Calculated properties

hydroxylated (-111) face of monoclinic-phase HfO2 bearing 2.3 terminal and 2.3 bridging OH groups per square nanometer, surface O atom (bonded to 3 Hf, and to Si of the adsorbate; 1.0 Å below the adsorbate-free surface's top heavy atom) beside intact adsorbed Si2Cl6, at a coverage of 0.76/nm² / r2SCAN+rVV10 (remark: partly dissociated, with a bond stretched by over 18%; at best metastable, as a reacted form is lower) / d_min(O–Hf) 2.22 Å / O-Hf bond length (max) 2.43 Å / O–Si(ads) bond length 1.74 Å